Simulation summary

Task: estimate the ωB97X-D3(BJ) result for the gas-phase protolysis AlH(CH3)2 + PH3 → Al(CH3)2(PH2) + H2.
Answer: entropy change of the reaction at 298 K and 1 bar -19.4 J/(mol K) and zero-point vibrational energy contribution to the heat of reaction -7.7 kJ mol⁻¹

Task: estimate the G0W0@r²SCAN + r²SCAN relaxation energies result for an Ag dopant on a Ge site in α-quartz germanium dioxide (P3121, no. 152) (remark: less sure for a partly filled d or f shell; the host's gap may be too narrow; not converged with the cell's size; not checked against measurements).
Answer: ε(0/−) − Ev 3.06 eV and ε(−/2−) − Ev 4.65 eV

Q: What does r2SCAN meta-GGA give for Sb in place of Si at the MoSi2(110) (tetragonal) / TiN(111) (N-terminated) coincidence interface (interfacial solute density of one atom per 0.71 nm², 4:9 surface cells in coincidence at 0.1°, TiN side strained by 0.9% and 0.6%) (remark: not checked against measurements; an idealized interface, with no sites tried inside the TiN; the fracture surfaces are metastable)?
A: The free-surface segregation energy from a substitutional site in bulk MoSi2 (negative if bound), solute on the MoSi2 fracture surface is -3.22 eV.

Q: What does PBEsol on HSE06 geometries give for Sb on N's site in wurtzite AlN (P63mc) (charge -1, spin 1/2, about Cs symmetry, nucleus: Al with 4 N at 1.90 to 1.94 Å, 3.24 Å from the atom with the most spin)?
A: The ²⁷Al nuclear quadrupole coupling constant (NQCC) is 4.10 MHz and the Voronoi spin population of the atom is 0.012 electrons.

Task: estimate the LAK with a full core hole on r²SCAN geometries result for an O atom (neighbours Ga at 1.87 Å (which has 4 O), Ga at 1.93 Å (4 O), Ga at 1.95 Å (5 O); 2.26 Å from the defect) at an O vacancy (charge 0; the missing O was bonded to 1 In and 2 Ga; nearest metals Ga at 1.6 Å, Ga at 2.1 Å, In at 2.2 Å, Ga at 3.0 Å and Ga at 3.3 Å) in amorphous oxide of In and Ga in the atomic ratio 1:5 (broadening of 1 eV, energy axis shifted so the ZnO peak matches experiment) (remark: such values missed their lab check; a learned potential made the glass).
Answer: leading-edge position of the O K-edge XAS at σ_abs = 0.25 Mb 532.40 eV, O K-edge XAS intensity-weighted average energy (IWAE, 528–548 eV) 538.95 eV, 1st peak energy in O K-XANES (of 3 peaks) 534.6 eV, absorption peak position E_peak at the O K edge (peak 2 of 3) 540.2 eV and O K-edge absorption peak energy (3rd of 3 peaks) 542.7 eV

Q: What does rev-vdW-DF2//r²SCAN+rVV10 give for the etch step (*N)2(*NH)SiH + HCl(g) → (*N)2(*NH)SiCl + H2(g) (HCl replacing H) on (0001) face of β-Si3N4 carrying 6.0 Si–H and 6.0 NH per nm² (simulation cell of 1.50 nm²) (remark: r2SCAN+rVV10 missed its lab check on barriers)?
A: The energy barrier from the adsorbed reactants to the transition state is 1.44 eV, the transition-state energy relative to the separated reactants is 1.10 eV and the backward activation energy Ea,b (adsorbed products as reference) is 2.11 eV.

Q: What does r2SCAN meta-GGA give for an In atom (bonded to 5 O; 3.88 Å from the defect) at an O vacancy holding one H (charge -1; as H on metal; the missing O was bonded to 2 In and 2 Ga; nearest metals Ga at 1.6 Å, In at 2.1 Å, Ga at 2.2 Å, In at 2.8 Å and Zn at 3.4 Å) in amorphous In-Ga-Zn oxide (In:Ga:Zn = 3:2:1) (remark: such values missed their lab check, which had only other elements; a learned potential made the glass; it may ionize in a larger cell; metals trap two of the electrons, and in HSE06 such forms are almost never as stable as charge +1)?
A: The ¹¹⁵In NQCC (C_Q) is 159 MHz and the EFG tensor asymmetry is 0.38.

Q: What does r²SCAN+rVV10 give for the band of the Hf-O stretch of OH bonded to two Hf (one mode per cell) at the reacting site before the step O-H* + O-HfCl3* → (O)2HfCl2* + HCl (earlier: HfCl4 binds at O-H and loses Cl as HCl) on amorphous HfO2 surface with 6.7 OH groups per nm² (in-plane cell area of 1.2 nm²) (remark: such values missed their lab check in r2SCAN+rVV10; one small patch, and a learned potential made the glass; less sure, as it couples to atoms that were held)?
A: The harmonic wavenumber is 542 1/cm and the harmonic frequency with H replaced by D is 501 1/cm.

Q: What does r²SCAN ΔSCF on r²SCAN+rVV10 geometries give for a surface O atom (bonded to 3 La, and to W of the adsorbate; 0.7 Å below the adsorbate-free surface's top heavy atom) beside the adsorbed product of the step O-H* + WF6 → O-WF5* + HF on hydroxylated hexagonal La2O3(0001), with 10.0 OH per nm² (coverage 0.83 per nm²) (remark: its lab check passed, but had no case like this; one of several forms of this termination; the surface is metastable, as it has a lower form; the substrate's O line converged slowly; the product may have lower forms)?
A: The initial-state part of BE(O 1s) − BE(substrate O 1s) is 1.50 eV.

Task: estimate the r²SCAN+rVV10 with HSE06 band edges result for Bi on Cd's site in Mg3CdTe4 (P-43m) (an ordered alloy, with the pure elements as reservoirs) (remark: not checked against measurements).
Answer: ΔHf (EF = E_VBM + Eg/2) 1.61 eV and stable charge state q at midgap EF 1 e

Task: estimate the r2SCAN meta-GGA result for dissolved K in ditungsten carbide (P-31m, no. 162) (chemical-potential range limited by precipitation of the pure elements or by vacancies forming spontaneously, without other compounds as competing phases) (remark: this method missed its lab check).
Answer: equilibrium Ea for W-vacancy-assisted diffusion from the ground-state site, W-rich 4.02 eV and activation energy for W-vacancy-mediated diffusion at equilibrium under C-rich conditions, referenced to the most stable site 3.98 eV

Task: estimate the r2SCAN meta-GGA result for an O atom (bonded to 1 In, 1 Ga and 2 Zn; 3.71 Å from the defect) at an O vacancy holding one H (charge +1; as H on metal; the missing O was bonded to 2 In and 1 Zn; nearest metals In at 2.0 Å, Zn at 2.1 Å, In at 2.1 Å, Zn at 2.9 Å and Ga at 3.6 Å) in amorphous InGaZnO_x (In/Ga/Zn molar ratio 2/1/2) (remark: such values missed their lab check; a learned potential made the glass).
Answer: oxygen-17 quadrupolar coupling C_Q -1.18 MHz and EFG tensor asymmetry 0.41

Task: estimate the PBE0-D3(BJ)/SMD//B3LYP-D4 result for Si–Ge scission in SiGe by F⁻(aq) with NH4⁺(aq) (cluster model: SiH(OH)2-GeH3) (associative mechanism, 3 additional explicit waters, preformed etchant complex at 1 mol/L) (remark: this method missed its lab check).
Answer: Gibbs free energy of the product complex relative to the separated reactants at 25 °C -67.7 kJ mol⁻¹

Q: What does RPBE on r²SCAN geometries give for Mg at an interstitial site in iridium oxide (P42/mnm, no. 136) (remark: not checked against measurements)?
A: The E_sol(Mg) vs. bulk Mg is -0.27 eV.

Task: estimate the ωB97M-V//r²SCAN+rVV10 result for the reaction Mn(CF3COO)* + Cl* → Mn vacancy + MnCl(CF3COO)(g) at a top Mn atom (originally bonded to 5 Cl) on (10-14) MnCl2 (surface area of 1.58 nm² per cell) (remark: not checked against measurements).
Answer: E_des of the etch product 3.15 eV

Task: estimate the r2SCAN meta-GGA result for dissolved Sb in MoSi2 (I4/mmm) (rich limits set by the pure elements or spontaneous vacancies, ignoring other compounds) (remark: this method missed its lab check; may not be converged with the cell's size; this route is in doubt).
Answer: activation energy for Si-vacancy-mediated diffusion at equilibrium under Mo-rich conditions, referenced to the most stable site 1.65 eV and equilibrium Ea for Si-vacancy-assisted diffusion from the ground-state site, Si-rich 2.35 eV